Computed values

| Compound | Symmetry | Theory | Remark | Result |
|---|---|---|---|---|
| CdFe<sub>2</sub>Se<sub>4</sub> | I-4, #82 | r2SCAN+rVV10 | - | V/N 24.9 Å3/atom |
| Mn<sub>4</sub>FeCr<sub>3</sub>F<sub>20</sub> | P-1, #2 | r2SCAN+U | - | E<sub>f</sub> -2.92 eV/atom |
| Tl<sub>2</sub>InBr<sub>3</sub> | P-3m1, #164 | a fit to the RPA's screening (on r2SCAN's bands) | - | inverse screening radius 1.17 Å⁻¹ |
| KVMoF<sub>6</sub> | Ima2, #46 | r2SCAN+U | - | theoretical density 3.09 g/cm3; formation energy ΔE<sub>cp</sub> relative to the most competing phases 44 meV per atom |
| MnV<sub>2</sub>O<sub>5</sub> | P-1, #2 | PBE+U | - | calculated electronic band gap 0.48 eV |
| ScFe2B2 | I4/mmm | DFT (r2SCAN) | - | E<sub>f</sub> -0.48 eV/atom |
| LiFe<sub>2</sub>F<sub>6</sub> | P321, #150 | DFT (r2SCAN) | - | theoretical density 3.86 g/cm3; formation energy ΔE<sub>cp</sub> relative to the most competing phases 32 meV per atom; cohesive energy 4.47 eV/atom; total density of states (TDOS) at E<sub>F</sub> 0.42 per eV per atom |
| Ba<sub>2</sub>SmInSe<sub>5</sub> | Cmc2<sub>1</sub>, #36 | r2SCAN+rVV10 | 4f levels left out | calculated smallest direct band-gap energy E<sub>g</sub>,dir 1.51 eV |